Simulation summary

Calculations on K4AgAu3Zr2S8 (space group C2) with PBEsol (remark: doubtful: the cell and its end members may not have kept one structure) yield an E<sub>mix</sub> (ref. K<sub>2</sub>Ag<sub>2</sub>ZrS<sub>4</sub> and K<sub>2</sub>Au<sub>2</sub>ZrS<sub>4</sub>, both C222) of 0.213 meV atom⁻¹.